splitting of the silicon model compound Si(SiH3)F2-SiH3 at the Si-Si bond by HF in water, no further explicit waters, etchant at 1 mol/L, direct path with no adduct / ωB97M-V/C-PCM//B3LYP-D4 (remark: this method missed its lab check; the change with temperature is unreliable) / log10 of the Eyring rate per bond in s⁻¹ (80 °C, 1 mol/L of etchant): -12.6